Computed values

compound; system; method; remark; adsorption energy before reaction (negative if bound) [eV]; reaction energy (from the separated reactants to the separated products) [eV]; reaction energy (from the separated reactants to the adsorbed products, before desorption) [eV]; desorption energy of the gaseous product [eV]
H-terminated Si(111) (one H per surface Si atom); etch step (*Si)GeF3 + H2O(g) → *SiH + GeF3(OH)(g) (H2O breaking the last Ge-Si back bond), 1.15 nm² cell; HSE06-D3(BJ)//r2SCAN+rVV10 with a ωB97M-V cluster correction; not checked against measurements; -0.30; 0.54; 0.25; 0.29